DFT results

- ZrSiO4 (space group I4_1/amd), Be incorporated on the Si sublattice: r2SCAN meta-GGA net atomic charge of Be from Bader analysis, defect charge state 0 1.76 e, net atomic charge of Be from Bader analysis, defect charge state -2 1.76 e